Simulation summary

Formula, Space group, System, Theory, Result
LaRuCo2, R3m, "(11-20) surface, 8.3 Å film", r2SCAN meta-GGA, mean density of states in a window of roughly ±0.2 eV centred on EF 0.695 states/eV per atom; spin polarisation near the Fermi level -33.00 %; largest on-site spin moment 2.067 μB
Au₆CuIn₂, P4₂/mnm, "(110) surface, 12.5 Å thick film", HSE06 hybrid DFT, mean density of states in a window of roughly ±0.2 eV centred on EF 0.279 states/eV per atom
Ru₂Al₃, I4/mmm, "(110) surface, 8.7 Å thick film", r2SCAN+rVV10, mean density of states in a window of roughly ±0.2 eV centred on EF 0.430 states/eV per atom
SrAg₄Ge₂, Cmmm, "(100) surface, 4.4 Å thick film", HSE06 hybrid DFT, mean density of states in a window of roughly ±0.2 eV centred on EF 0.303 states/eV per atom
ScZrSnC, P-6m2, "(11-20) surface, 5.0 Å thick film", DFT (PBEsol), mean density of states in a window of roughly ±0.2 eV centred on EF 0.853 states/eV per atom
UBiTe, P4/nmm, -, r2SCAN meta-GGA, mean density of states in a window of roughly ±0.2 eV centred on EF 0.761 states/eV per atom; spin polarisation near the Fermi level 69.30 %; largest on-site spin moment 2.691 μB
MgYPt2, P4/mmm, "(110) surface, 4.9 Å film", HSE06 hybrid DFT, mean density of states in a window of roughly ±0.2 eV centred on EF 0.355 states/eV per atom
HfTiV₂O₈, -, "(100) thin film, thickness t ≈ 10 Å (ordered-cell indices), Se substitution at the outermost O sites", DFT (PBEsol), mean density of states in a window of roughly ±0.2 eV centred on EF 0.413 states/eV per atom; spin polarisation near the Fermi level 87.36 %; largest on-site spin moment 1.169 μB